DFT results

- BaSrIr2Ge6 (space group Amm2): TPSS density of electronic states g(E) within roughly 0.4 eV on either side of the Fermi level 0.382 states/eV per atom
- LaYC4 (space group Cmmm): optPBE-vdW density of electronic states g(E) within roughly 0.4 eV on either side of the Fermi level 0.324 states/eV per atom, highest Γ-point phonon frequency of the simulation cell 1654 cm⁻¹
- RhMgN (space group P4_2/mmc): DFT-PBEsol density of electronic states g(E) within roughly 0.4 eV on either side of the Fermi level 0.364 states/eV per atom
- Cu2CoSrO4 (space group P4/mmm): DFT-HSE06 density of electronic states g(E) within roughly 0.4 eV on either side of the Fermi level 0.180 states/eV per atom, spin polarization P close to the Fermi level 38.29 %, maximum local spin moment 2.029 μB
- V3Mn2Co (space group P4/mmm): DFT-r2SCAN (remark: doubtful: the cell isn't fully relaxed) density of electronic states g(E) within roughly 0.4 eV on either side of the Fermi level 0.861 states/eV per atom, spin polarization P close to the Fermi level 13.48 %, maximum local spin moment 2.527 μB
- Al3Fe2Mn (space group P4/mmm): WC density of electronic states g(E) within roughly 0.4 eV on either side of the Fermi level 0.984 states/eV per atom, spin polarization P close to the Fermi level -52.96 %, maximum local spin moment 2.138 μB
- ordered Hf0.5Ti0.5NiW (space group Imm2): DFT (LDA) density of electronic states g(E) within roughly 0.4 eV on either side of the Fermi level 1.202 states/eV per atom
- Pt2InF8 (space group C2/m): DFT-HSE06 density of electronic states g(E) within roughly 0.4 eV on either side of the Fermi level 0.163 states/eV per atom
- MoHfGe (space group Pnma), +4.5% biaxial strain in the (100) plane: DFT-HSE06 density of electronic states g(E) within roughly 0.4 eV on either side of the Fermi level 0.346 states/eV per atom, strain energy 62.73 meV per atom, mean in-plane stress (negative in compression) 12.28 GPa
- Y4Hf3ZrPb4 (space group C2/m): DFT-r2SCAN density of electronic states g(E) within roughly 0.4 eV on either side of the Fermi level 1.094 states/eV per atom
- Ta2ZrSiC2 (space group P6_3mc), on the lattice of ZrTa2AlC2: DFT-r2SCAN density of electronic states g(E) within roughly 0.4 eV on either side of the Fermi level 0.361 states/eV per atom
- Ga3Y6Zn2Si (space group I4mm): HSE12+SOC density of electronic states g(E) within roughly 0.4 eV on either side of the Fermi level 0.355 states/eV per atom